one-shot HSE06 on r²SCAN+rVV10 orbitals and geometries gives a substrate-free HfO2 film 8 cation layers thick, cut parallel to the (011) plane of the monoclinic P21/c crystal (with 1 H2O taken up on each face per 37 Å² cell) (remark: not checked against measurements; sensitive to the arrangement of H; the k-mesh can miss a band edge) an ionisation energy (mean of both faces) of 6.98 eV, an electron affinity (mean of both faces) of 1.07 eV and a calculated band gap (counting any surface states) of 5.91 eV.

GGA-PBEsol predicts that the band of the rock of NH2 bonded to Al (mixed with the wag of NH2 bonded to Al; bend of NH bonded to Al and Hf; the lower in wavenumber of 2 such; one mode per cell) at the reacting site after the step N-H* + Hf(NMe2)4 → N-Hf(NMe2)3* + HNMe2 on (10-10) face of AlN whose topmost Al atoms each carry one NH2 and whose topmost N atoms each carry one H (0.9 nm² cell) (remark: the product may have lower forms; less sure, as it couples to atoms that were held) has a harmonic wavenumber of 641 cm-1.